Compound	Symmetry	Case	Functional	Remark	Result
bixbyite In2O3	Ia-3	Mg on In's site next to Zn on In's site, in its lowest form at each charge	HSE	not checked against measurements	minimum principal component of the elastic dipole tensor for q = 0 (positive = expansive) -11.8 eV; median of the three elastic dipole tensor eigenvalues for the defect with charge 0 (positive when the crystal tends to expand) -7.2 eV; largest principal value of the elastic dipole tensor in charge state 0 (positive for lattice expansion) -3.5 eV
H/Si(110) (H-capped everywhere but the reacting site)	-	band of the Si-H stretch of SiH bonded to three Si (2 modes per cell) at the reacting site after the step SiH2Cl2(g) → SiH2Cl* + Cl* (at two bonded surface atoms (bare Si and bare Si)), 1.3 nm² per periodic cell	r²SCAN+rVV10	not checked against measurements; the product may have lower forms	IR intensity per cell with the field normal to the surface 9.9 km/mol
gaseous AlMe2(vinyl)	-	name: dimethyl(vinyl)aluminium	G0W0@ωB97X-D3(BJ)//ωB97X-D3(BJ)	not checked against measurements	negative of the energy of occupied level 8 relative to vacuum, counted from the highest, degenerate levels grouped 21.8 eV; negative of the energy of occupied level 9 relative to vacuum, counted from the highest, degenerate levels grouped 23.9 eV
NbC	Fm-3m	interstitial Cl, another low site, Cl takes a site of C and pushes that atom out, Cl next to 6 Nb and 13 C, host C displaced off the lattice sites, 0.10 Å from the nearest ideal C site	r²SCAN	rough, from a coarse k-mesh	relaxation volume ΔV$_{rel}$ 20.9 Å^3
the gas-phase addition WOF4 + HBr → W(OH)BrF4	-	-	ωB97M-V//ωB97X-D3(BJ)	not checked against measurements	H(products) − H(reactants) at 298 K 6.0 kJ/mol; Gibbs free energy of the products relative to the reactants at 100 °C and 1 bar 53.4 kJ/mol; Gibbs free energy of the products relative to the reactants at 200 °C and 1 bar 66.2 kJ/mol; Gibbs free energy of the products relative to the reactants at 300 °C and 1 bar 78.9 kJ/mol; Gibbs free energy of the products relative to the reactants at 400 °C and 1 bar 91.4 kJ/mol
amorphous Ga-Zn oxide (Ga:Zn = 1:1)	-	Ga atom (bonded to 4 O; 3.66 Å from the defect) at interstitial H (charge -1; as a hydroxyl; nearest metals Zn at 2.4 Å, Ga at 2.4 Å, Zn at 2.4 Å, Zn at 2.6 Å and Ga at 3.2 Å)	LAK on r²SCAN geometries	such values missed their lab check; a learned potential made the glass; metals trap two of the electrons; includes a lasting rearrangement of the glass	quadrupole interaction constant C_Q of the ⁷¹Ga nucleus -5.2 MHz
reaction Al(C2H5)3* → Al(C2H5)2* + C2H5* on Al-terminated RuAl(100) precovered with 2.5 Me-amd per nm²	-	1.61 nm² cell, Me-amd: N,N'-dimethylacetamidinate	r²SCAN+rVV10//rev-vdW-DF2	the same calculation in rev-vdW-DF2 missed its lab check on clean surfaces' barriers; the layer rearranges into a higher form than its reference, and a lower one may exist	forward activation barrier from the adsorbed reactant 1.04 eV; apparent activation energy relative to the gas-phase reactant -0.24 eV
the reaction cyclo[CH2CH2CH2CH2CH2]* → cyclo[CH2CH2CH2CH2CH]* + H* on Sc/Si-terminated ScSi(010) (axes c < a < b)	-	-	harmonic transition-state theory on optB88-vdW//rev-vdW-DF2	the same calculation in rev-vdW-DF2 missed its lab check on barriers	log10 of the forward rate coefficient in s⁻¹ at 200 °C 3.4; log10 of the forward rate coefficient in s⁻¹ at 300 °C 5.0; log10 of the forward rate coefficient in s⁻¹ at 400 °C 6.2; log10 of the reverse reaction rate per site in s⁻¹ at unit coverages and 300 °C 2.6; log₁₀ of the surface reaction probability per collision from the gas phase at 300 °C -6.7